Crystal & Symmetry & Theory & Remark & Formation energy per atom [eV atom⁻¹] \\
\hline
Rb$_{3}$BiAs$_{6}$Se$_{12}$ & P$\bar{3}$ & r2SCAN & - & -0.52 \\
La$_{3}$Ga$_{4}$ & Immm & PBEsol & - & -0.65 \\
Ta$_{5}$WMo$_{4}$ & P4/mmm & r2SCAN & - & -0.17 \\
Zr4Ir4Si3Ge & Pm & TM & doubtful: it includes the strain energy of another functional's geometry & -1.16 \\
AgAuSnO$_{2}$ & C2/c & SevenNet-0 (machine-learned potential) & - & -0.61 \\
Mg$_{3}$GeZn$_{3}$O$_{7}$ & R3m & PBEsol & - & -1.86 \\
Mg$_{2}$Pb$_{3}$GeSn$_{2}$Se$_{8}$ & C2/m & HSE06 & - & -0.64 \\
BaCu$_{3}$O$_{4}$ & Pm$\bar{3}$n & SevenNet-l3i5 (machine-learned potential) & - & -0.89 \\
LiTiHf$_{2}$O$_{6}$ & I4/m & r2SCAN & - & -2.92 \\
Ti$_{2}$Ru$_{2}$CoCuAl$_{2}$ & I$\bar{4}$ & SOGGA & - & -0.61 \\
TiPdAu6 & C2/m & r2SCAN & - & -0.21 \\
C$_{6}$H$_{2}$Br$_{4}$ & P2$_{1}$/c & PBEsol+D3(BJ) & doubtful: it includes the strain energy of another functional's geometry & 0.00 \\
Sr$_{2}$ScIn$_{3}$O$_{8}$ & R$\bar{3}$m & MACE-MPA-0 (machine-learned potential) & - & -2.43 \\
Li$_{2}$CdGeSe$_{2}$Te$_{2}$ & Fmm2 & OFR2 & doubtful: it includes the strain energy of another functional's geometry & -0.64 \\
MnCoNi2 & C2/m & PBEsol & - & 0.06 \\
Au$_{2}$Ge & Fm$\bar{3}$m & RPA@r²SCAN & - & 0.22 \\
AgBiSiSe4 & I-4 & HSE06 & - & -0.34 \\
Fe3CoPtNi5 & Pm & PET-OMat-S (machine-learned potential) & - & -0.06 \\
Sn$_{7}$Ge$_{4}$Si & P3m1 & optB88-vdW & doubtful: it includes the strain energy of another functional's geometry & 0.09 \\
RbAuF6 & R-3 & WC & doubtful: it includes the strain energy of another functional's geometry & -1.58 \\
SrRh$_{2}$O$_{6}$ & P$\bar{3}$1m & MACE-MPA-0 (machine-learned potential) & - & -1.33 \\
PbSrAsSbO$_{6}$ & F$\bar{4}$3m & r2SCAN & - & -1.68 \\
Ti$_{3}$Co$_{5}$Al$_{2}$ & P4/mmm & r2SCAN & - & -0.51 \\
MoVS$_{4}$ & R3m & r²SCAN+D3(BJ) & doubtful: it includes the strain energy of another functional's geometry & -1.08 \\